formula	space group	system	method	electronic DOS in a window of about ±0.4 eV centered on the Fermi energy [states/eV per atom]
Au2Cu	Fmmm, no. 69	chemically ordered, I4mm	WC	0.288
CoIn2	Fddd, no. 70	at a pressure of 2.5 GPa	PBEsol	0.923
Al4As3In2N3	Cm, no. 8	lattice fixed to that of Ga2Al4N3As3	PBEsol	0.113
Ta3W6Mo2	C2/m	-	r2SCAN	0.417